DFT results

Crystal; Space group; System; Theory; Remark; Result
IrRhCuSi; F-43m; neutral copper-on-rhodium antisite defect, 32-atom cell; HSE06 hybrid DFT; doubtful: the average over energy may be far from the value at the Fermi level itself, and can even change the other way; electronic DOS in a window of about ±0.4 eV centered on the Fermi energy 0.213 states/eV per atom
TaWSSe3; P-6m2; -; optB88-vdW; -; electronic DOS in a window of about ±0.4 eV centered on the Fermi energy 0.405 states/eV per atom
D022 TaPd₃; I4/mmm; substitutional nickel on the tantalum site, 1 in 9; r2SCAN meta-GGA; -; "electronic DOS in a window of about ±0.4 eV centered on the Fermi energy 0.421 states/eV per atom; electron spin polarization in an energy window around EF -1.43 %; total spin magnetic moment of the cell 1.773 μB; maximum spin magnetic moment on a single atom 1.102 μB"
LaCuO₃; R-3c; substitutional lead on the copper site, 1 in 8; BEEF-vdW; -; electronic DOS in a window of about ±0.4 eV centered on the Fermi energy 0.280 states/eV per atom
Pt₄In; C2/c; substitutional cadmium on the indium site, 1 in 6; optB88-vdW; -; electronic DOS in a window of about ±0.4 eV centered on the Fermi energy 0.651 states/eV per atom
Ru₂NiAgAl₆; Amm2; neutral nickel-on-ruthenium antisite defect (next to 9 Al, 1 Ni and 4 Ru), 30-atom cell; OFR2; -; electronic DOS in a window of about ±0.4 eV centered on the Fermi energy 0.292 states/eV per atom
Ge₃Si₂C; I-4m2; neutral silicon-site vacancy, 54-atom cell; HISS; -; electronic DOS in a window of about ±0.4 eV centered on the Fermi energy 0.050 states/eV per atom
VMo₄Si₁₀; I4/mmm; substitutional antimony on the silicon site (site 5 of 5), 10% Sb; DFT (PBEsol); -; electronic DOS in a window of about ±0.4 eV centered on the Fermi energy 0.206 states/eV per atom
Ti₆CSb₂; P-62m; -; HSE06 hybrid DFT; -; electronic DOS in a window of about ±0.4 eV centered on the Fermi energy 0.581 states/eV per atom
IrNiGe₂Si₂; R-3m; -; DFT-LDA; -; electronic DOS in a window of about ±0.4 eV centered on the Fermi energy 0.330 states/eV per atom
A15 V₃Au; -; -; DFT (PBEsol); doubtful: the cells may be in different spin or electronic states, so their differences needn't come from the stated change; electronic DOS in a window of about ±0.4 eV centered on the Fermi energy 1.397 states/eV per atom
Ta₂WCN₂; P1; neutral tantalum-site vacancy (6-fold site), 36-atom cell; r²SCAN+D3(BJ)-ATM+SOC; -; electronic DOS in a window of about ±0.4 eV centered on the Fermi energy 0.195 states/eV per atom
ZrMn6AlSn5; P-6m2; -; DFT-LDA; -; "electronic DOS in a window of about ±0.4 eV centered on the Fermi energy 0.742 states/eV per atom; electron spin polarization in an energy window around EF 15.39 %; maximum spin magnetic moment on a single atom 2.044 μB"
TaNbN; P-3m1; -; r²SCAN+D3(BJ); -; electronic DOS in a window of about ±0.4 eV centered on the Fermi energy 0.428 states/eV per atom
CaCu2O3; Pmmn; N substituting for O (4-fold site), 1 in 24; HSE06 hybrid DFT; doubtful: the cells may differ in a second way, such as a distortion that only some of them made, so their differences needn't come from the stated change; electronic DOS in a window of about ±0.4 eV centered on the Fermi energy 0.183 states/eV per atom
ZrGaAl₂; P4/mmm; substitutional hafnium on the zirconium site, 1 in 8; r2SCAN meta-GGA; -; electronic DOS in a window of about ±0.4 eV centered on the Fermi energy 0.416 states/eV per atom
Al₆N₄PSb; Cm; neutral aluminum-site vacancy (site 1 of 6), 24-atom cell; DFT (PBEsol); doubtful: it relaxed to a cell whose proportions differ from the given one's by over 8%; electronic DOS in a window of about ±0.4 eV centered on the Fermi energy 0.080 states/eV per atom
SnGeSi4; P-3m1; -; optB86b-vdW; -; electronic DOS in a window of about ±0.4 eV centered on the Fermi energy 0.125 states/eV per atom
La₆Sc₃PdIr₁₁Sb₉; C222; -; HSE12s; -; electronic DOS in a window of about ±0.4 eV centered on the Fermi energy 0.443 states/eV per atom
Cu₆Zn₅Ge; P2/m; substitutional cobalt on the copper site (next to 4 Cu, 2 Ge and 6 Zn), 1 in 12; HSE06 hybrid DFT; doubtful: the cells may differ in a second way, such as a distortion that only some of them made, so their differences needn't come from the stated change; electronic DOS in a window of about ±0.4 eV centered on the Fermi energy 0.222 states/eV per atom
FeCoNiAl; F-43m; -; HSE06 hybrid DFT; -; "electronic DOS in a window of about ±0.4 eV centered on the Fermi energy 0.306 states/eV per atom; electron spin polarization in an energy window around EF -33.62 %; maximum spin magnetic moment on a single atom 3.489 μB"
Sr2Au3Ga4Bi; P-4m2; neutral Ga vacancy (site 1 of 3), 30-atom cell; HSE12s; -; electronic DOS in a window of about ±0.4 eV centered on the Fermi energy 0.385 states/eV per atom
V2MoIr; Fm-3m; W substituting for V, 1 in 16; BEEF-vdW; -; electronic DOS in a window of about ±0.4 eV centered on the Fermi energy 1.239 states/eV per atom
Zr3NiO; Cmcm; Si substituting for Ni, 1 in 6; N12; -; electronic DOS in a window of about ±0.4 eV centered on the Fermi energy 0.715 states/eV per atom